aqueous cleavage of the Sn-O bond of Sn(OH)3-OZn(OH)(H2O)2 (a cluster model of an oxide of In, Ga, Zn or Sn, such as IGZO or ITO) by H2O2 (keeping its O-O bond), 3 additional explicit water molecules, 1 M etchant, pathway in which the metal first binds the incoming group by ωB97M-V/C-PCM//B3LYP-D4 (remark: this method missed its lab check; includes the metal's uptake of water; the metal may hold too few waters; forms with a further bridge, which can be much lower, were left out) -> Gibbs free energy of the product complex relative to the separated reactants at 25 °C -57.8 kJ mol⁻¹
SiO2 on Si(001) (model 3), Si atom (bonded to 1 O at 1.64 Å and 3 Si at 2.32 to 2.35 Å; 2.9 Å from the defect's centre; 2.4 Å into the Si from the interface) at a regular Si-Si bond with added F (charge +1; 0.6 Å into the Si from the interface) in a stack by HSE06 ΔSCF (remark: atoms' shifts narrowly missed their lab check; one small model of the interface; the passivant doesn't stay bonded at the defect; the named bond stays whole, and another breaks; the frozen core made Si's shifts 12% too large in test molecules) -> XPS binding-energy shift of Si 2p from the same atom's defect-free value 0.38 eV
clean (0001) facet of Ru, (ethylcyclopentadienyl)(pyrrolyl)ruthenium adsorbed on a full inhibitor layer of acetylacetone (enol) (bound by Hacac → C5H7O2* + ½ H2; 2.5 per nm²), surface cell area 1.57 nm² by transition-state theory on r2SCAN+rVV10 (remark: not checked against measurements; with estimated vibrations) -> Arrhenius activation energy of molecular desorption at 250 °C 0.82 eV, log10 of the prefactor of molecular desorption in s⁻¹ at 250 °C 18.0, log10 of the rate coefficient for molecular desorption in s⁻¹ at 150 °C 8.2, log10 of the rate coefficient for molecular desorption in s⁻¹ at 250 °C 10.1, log10 of the rate coefficient for molecular desorption in s⁻¹ at 350 °C 11.3
amorphous oxide with a metal composition of In:Ga:Zn = 5:1:3, Zn atom (bonded to 4 O; 3.78 Å from the defect) at an O vacancy holding one H (charge +1; as H on metal; the missing O was bonded to 2 In and 2 Zn; nearest metals Zn at 1.7 Å, In at 2.5 Å, In at 2.7 Å, Zn at 2.8 Å and Ga at 3.1 Å) by HSE06 on r2SCAN geometries (remark: such values missed their lab check; a learned potential made the glass; includes a lasting rearrangement of the glass) -> ⁶⁷Zn NMR quadrupolar coupling parameter C_Q 14.2 MHz
rutile SnO$_{2}$ [P4$_{2}$/mnm], tin monovacancy (V_Sn), defect charge -4, conc. 1E20 cm-3, temp. 300 K, relaxation-time approx., w/o free-carrier scattering by PBEsol (partly with r2SCAN force constants) + T-matrix and Boltzmann transport (remark: the same calculation in r2SCAN missed its lab check on dopants that give free carriers; the defect's scattering is probably a little low; the change in the bonds probably reaches beyond the atoms calculated; a lower structure may have been missed; this charge state may not be the stable one) -> frequency below which phonons carry 50% of the heat 2.3 THz, phonon mean-free-path threshold below which 50% of heat conduction occurs 39 nm
Ni [Fm$\bar{3}$m], S adatom on the (111) surface, unreconstructed vicinal (557), A-type steps, 12.0 Å terraces, one S per 7.3 Å of step, S in an hcp site at the step, bound to 2 edge and 1 terrace Ni atoms by PBEsol -> local magnetic moment on S 0.0 μB
initially bare InP(110), after adsorbing 10.9 H per nm², removal of one surface atom as InH3(g), 1.47 nm² cell by HSE06//r2SCAN+rVV10 (remark: not checked against measurements; a rebuilt layer, which a real surface needn't reach; an upper bound) -> minimum removal energy over the sites sampled, any ligands coming from the surface 3.00 eV
aqueous cleavage of the Si-O bond of Si(OSi(OH)3)(OH)2-OSi(OH)3 (a cluster model of SiO2) by OH⁻, 3 additional explicit water molecules, 1 M etchant, associative mechanism by ωB97M-V/C-PCM//B3LYP-D4 (remark: this method missed its lab check) -> largest free energy barrier at 25 °C measured from the reactants or any preceding minimum 49.4 kJ mol⁻¹, log10 k (Eyring, per bond, k in s⁻¹, 25 °C, 1 M etchant) 4.1